Task: estimate the r²SCAN result for Mg5Li (P-62m) (on the lattice of Mg5Zn).
Answer: density of states within about 0.2 eV of the Fermi energy 0.294 states/eV per atom, isotropically averaged Drude plasma energy 6.080 eV, intraband plasma frequency ω_p (E ∥ ab) 5.936 eV, intraband plasma energy for polarisation parallel to the c axis 6.356 eV, directionally averaged resistivity–mean free path product 13.66 10⁻¹⁶ Ω m² and (ρλ)_ab 14.31 10⁻¹⁶ Ω m²

Task: estimate the r²SCAN result for IrPdO4 (Cmmm) (+2.25% biaxial strain in the (001) plane, other dimensions held).
Answer: density of states within about 0.2 eV of the Fermi energy 0.341 states/eV per atom, spin polarisation near the Fermi level 5.11 %, largest local spin magnetic moment μ_spin 0.520 μB, energy difference ΔE with respect to the unstrained lattice 15.82 meV/atom and half-trace of the in-plane stress tensor (compression negative) 9.789 GPa

Task: estimate the PBEsol result for K2ZnSnSeTe3 (Cm).
Answer: density of states within about 0.2 eV of the Fermi energy 0.127 states/eV per atom

Q: What does OFR2 give for ScCu4In (F-43m) (+2.4% uniaxial strain along [001])?
A: The density of states within about 0.2 eV of the Fermi energy is 0.108 states/eV per atom, the energy difference ΔE with respect to the unstrained lattice is 3.209 meV/atom and the uniaxial stress σ (positive in tension) is 3.370 GPa.

Q: What does LDA give for Ta₄Nb₂C₃ (P3m1)?
A: The density of states within about 0.2 eV of the Fermi energy is 0.273 states/eV per atom.

Task: estimate the BEEF-vdW result for LaNi2P2 (I4/mmm).
Answer: density of states within about 0.2 eV of the Fermi energy 0.401 states/eV per atom

Task: estimate the LDA result for chromium tetraboride (Immm) ((001)-plane biaxial strain: -0.8%).
Answer: density of states within about 0.2 eV of the Fermi energy 0.101 states/eV per atom

Task: estimate the HSE12s+SOC result for WNbGe₂Si₂ (Cm).
Answer: density of states within about 0.2 eV of the Fermi energy 0.226 states/eV per atom

Q: What does PBEsol give for InRhTe₂ (R3̄m) (with the lattice vectors of AuRhTe₂)?
A: The density of states within about 0.2 eV of the Fermi energy is 0.424 states/eV per atom, the mean Fermi velocity ⟨v_F⟩ is 5.704 10⁵ m/s, the isotropically averaged Drude plasma energy is 4.117 eV, the intraband plasma frequency ω_p (E ∥ ab) is 4.532 eV, the intraband plasma energy for polarisation parallel to the c axis is 3.126 eV and the directionally averaged resistivity–mean free path product is 19.88 10⁻¹⁶ Ω m².

Task: estimate the r²SCAN result for VSe (P63/mmc) (-1.6% biaxial strain in the (0001) plane) (remark: not the ground state).
Answer: density of states within about 0.2 eV of the Fermi energy 0.081 states/eV per atom, spin polarisation near the Fermi level 46.50 %, largest local spin magnetic moment μ_spin 2.707 μB, energy difference ΔE with respect to the unstrained lattice 4.758 meV/atom and half-trace of the in-plane stress tensor (compression negative) -2.515 GPa

Q: What does r2SCAN+rVV10 give for MgRh₂In (Fm3̄m)?
A: The density of states within about 0.2 eV of the Fermi energy is 0.316 states/eV per atom, the mean Fermi velocity ⟨v_F⟩ is 7.322 10⁵ m/s, the isotropically averaged Drude plasma energy is 5.636 eV and the directionally averaged resistivity–mean free path product is 12.48 10⁻¹⁶ Ω m².

Task: estimate the PBEsol result for Sc₂IrAg (P4/mmm).
Answer: density of states within about 0.2 eV of the Fermi energy 0.653 states/eV per atom, mean Fermi velocity ⟨v_F⟩ 3.774 10⁵ m/s, Voigt–Reuss–Hill shear modulus 37.68 GPa, E_Hill 102.2 GPa, elastic tensor component C11 158.2 GPa and elastic tensor component C12 101.9 GPa

Task: estimate the HSE06 result for Sc2GeSe (P63/mmc) (on the lattice of Sc2GeTe).
Answer: density of states within about 0.2 eV of the Fermi energy 0.080 states/eV per atom

Q: What does r2SCAN+SOC give for Ag₄Sc (I4/m)?
A: The density of states within about 0.2 eV of the Fermi energy is 0.338 states/eV per atom.

Q: What does LDA give for LiMoOsAl (F4̄3m) (biaxially strained by +2.4% in the (001) plane, cell otherwise fixed)?
A: The density of states within about 0.2 eV of the Fermi energy is 0.135 states/eV per atom, the energy difference ΔE with respect to the unstrained lattice is 21.08 meV/atom and the half-trace of the in-plane stress tensor (compression negative) is 10.02 GPa.

Task: estimate the LDA result for Mg₃Pt₂AuGa₃ (P6̄2m) (remark: doubtful).
Answer: density of states within about 0.2 eV of the Fermi energy 0.350 states/eV per atom

Q: What does HSE06 give for CaMgZn2Al (I-4m2)?
A: The density of states within about 0.2 eV of the Fermi energy is 0.384 states/eV per atom.

Task: estimate the LDA result for TiRhAg₂ (I4/mmm) (external pressure of 3 GPa).
Answer: density of states within about 0.2 eV of the Fermi energy 0.408 states/eV per atom and mean Fermi velocity ⟨v_F⟩ 4.167 10⁵ m/s

Task: estimate the HSE06 result for Y2ScIn2 (Immm).
Answer: density of states within about 0.2 eV of the Fermi energy 0.764 states/eV per atom

Task: estimate the r²SCAN result for GaAu2Sb (R-3m).
Answer: density of states within about 0.2 eV of the Fermi energy 0.412 states/eV per atom and mean Fermi velocity ⟨v_F⟩ 11.43 10⁵ m/s

Task: estimate the MGGAC result for Nb₄Co₃Ir (I4/mmm) (-1.5% [110] uniaxial strain).
Answer: density of states within about 0.2 eV of the Fermi energy 0.969 states/eV per atom

Task: estimate the LDA result for ZrNi₂Cu (P4/mmm) (with the lattice vectors of TiNi₂Cu).
Answer: density of states within about 0.2 eV of the Fermi energy 0.394 states/eV per atom and mean Fermi velocity ⟨v_F⟩ 3.932 10⁵ m/s

Q: What does r²SCAN give for ordered Sn₀.₅Ge₀.₅ (P3m1)?
A: The density of states within about 0.2 eV of the Fermi energy is 0.122 states/eV per atom.

Q: What does HSE06 give for WTi₅ (R32)?
A: The density of states within about 0.2 eV of the Fermi energy is 0.956 states/eV per atom.

Task: estimate the HSE06 result for HfZn₅ (Cmmm).
Answer: density of states within about 0.2 eV of the Fermi energy 0.288 states/eV per atom

Task: estimate the LDA result for HfTaW₂C₄ (Cmmm) (with the lattice vectors of HfTaNb₂C₄).
Answer: density of states within about 0.2 eV of the Fermi energy 0.381 states/eV per atom

Q: What does SG4 give for Ta₂CdC (P6₃/mmc)?
A: The density of states within about 0.2 eV of the Fermi energy is 0.314 states/eV per atom.

Q: What does r2SCAN+rVV10 give for ZrHfSe₂Te₂ (P2/m)?
A: The density of states within about 0.2 eV of the Fermi energy is 0.093 states/eV per atom.

Task: estimate the r²SCAN result for Li2PtAl (F-43m).
Answer: density of states within about 0.2 eV of the Fermi energy 0.324 states/eV per atom, mean Fermi velocity ⟨v_F⟩ 9.026 10⁵ m/s, isotropically averaged Drude plasma energy 7.552 eV and directionally averaged resistivity–mean free path product 8.627 10⁻¹⁶ Ω m²

Q: What does mBEEF give for Ta₂NbW₃C₃ (P3m1)?
A: The density of states within about 0.2 eV of the Fermi energy is 0.325 states/eV per atom.

Task: estimate the r2SCAN+rVV10 result for Mn₂AlSi (I4mm).
Answer: density of states within about 0.2 eV of the Fermi energy 0.553 states/eV per atom and mean Fermi velocity ⟨v_F⟩ 2.184 10⁵ m/s

Task: estimate the SCAN+rVV10 result for HfNi₆Ge (P6̄m2).
Answer: density of states within about 0.2 eV of the Fermi energy 0.471 states/eV per atom